With r2SCAN+rVV10, we obtain for initially adsorbate-free hexagonal La₂O₃(0001) bearing 11.6 adsorbed HBr per nm² (A = 1.20 nm² per surface cell) (remark: a rebuilt layer, which a real surface needn't reach; from a provisional projection) an average ICOHP of the Br-La bonds for added Br coordinated to 3 La of -2.01 eV and a mean Br-La bond order (ICOBI) for added Br bonded to 3 La of 0.34.